* Ba2MnB6O12 in R-3: r²SCAN (remark: the magnetic order is undecided) total magnetic moment per atom 0.24 Bohr magnetons per atom
* Sr3Sc4O9 in R3: TASK calculated TASK lowest direct band gap minus fundamental band gap 0.02 eV
* CrFeP in Pnma: r²SCAN density ρ 6.71 g/cm3, decomposition energy (negative if stable) -129 meV/atom, atomization energy per atom 4.35 eV per atom
* Cd2TeS in P-4m2: r2SCAN+rVV10 shear modulus of elasticity 14 GPa, elastic modulus 39 GPa
* BiTeSe4 in P2/m: r2SCAN+rVV10 density ρ 6.52 g/cm3, decomposition energy (negative if stable) 96 meV/atom, atomization energy per atom 2.72 eV per atom, DOS at the Fermi level 0.51 per eV per atom
* Hf6N5 in C2/m, neutral N vacancy: r²SCAN change in net magnetic moment per vacancy 0.00 Bohr magnetons
* CeMnGe in P4/nmm: r²SCAN volume per atom 21.9 Å3/atom
* Cu4Ag in P4/nmm, (001) surface: r²SCAN surface formation energy 0.96 J m⁻²